Calculated properties

Hf2TiNbO8 (space group P2/m); DFT (PBE) (remark: doubtful); density of states N(E) averaged over approximately E_F ± 0.4 eV 0.300 states/eV per atom; spin polarization near the Fermi level 32.05 %
AlB2As3 (space group P3m1); rVV10; density of states N(E) averaged over approximately E_F ± 0.4 eV 0.230 states/eV per atom